Calculated properties

Task: estimate the hybrid DFT (HSE06) result for ordered ZnSe0.2Te0.8 [#8] ([001] axis strained by +3%, remaining dimensions unchanged).
Answer: theoretical bandgap 1.90 eV

Task: estimate the PET-OMAD-S (machine-learned potential) result for Ca1 Sb2 Sn1 [#122] (remark: doubtful: the cell is unstable against strain in DFT).
Answer: elastic stiffness c44 10.58 GPa, ν_H 0.319, isotropic aggregate V_P 3.377 km/s, speed of sound (shear waves, polycrystal) 1.740 km/s and Debye temperature from elastic wave velocities 177.6 K

Q: What does hybrid DFT (HSE06) give for As2 Ga4 N1 P1 [#5] (remark: doubtful: it includes the strain energy of another functional's geometry)?
A: The total-energy difference E − E(ordered P-4m2) is -3.769 meV/atom.

Q: What does DFT-PBEsol give for O8 Pb6 Si1 [#216]?
A: The electron effective mass m* is 0.43 m_e.